Calculated properties

Task: estimate the r²SCAN result for Ir-193 Mossbauer data on W₂NiIr intermetallic (space group Pmm2, No. 25).
Answer: isomer shift against Ir metal (Ir) 1.28 mm/s

Task: estimate the r²SCAN result for Ir-193 Mossbauer data on TiIr₄Zn₂Sn intermetallic (space group P4/mmm, No. 123).
Answer: isomer shift against Ir metal (Ir) -0.62 mm/s